DFT results

tetragonal NiSc2RuTe2 (I-42d) | r²SCAN+rVV10 | energy of formation -0.9 eV per atom
cubic YRhPdPb (F-43m) | DFT (r2SCAN) | energy of formation -0.6 eV per atom
cubic Li2PdIn (F-43m) | DFT (r2SCAN) | energy of formation -0.5 eV per atom
orthorhombic LaCoGe2 (Cmcm) | DFT (r2SCAN) | energy of formation -0.6 eV per atom
monoclinic Rb4ThO4 (C2/m) | DFT (r2SCAN) | energy of formation -2.2 eV per atom
petedunnite (CaZnSi2O6) (C2/c) | r²SCAN+rVV10 | energy of formation -2.9 eV per atom
RbAuTe (P-6m2) | r²SCAN+rVV10 | energy of formation -0.7 eV per atom
orthorhombic PtHfO4 (Cmmm) | DFT (r2SCAN) | energy of formation -2.2 eV per atom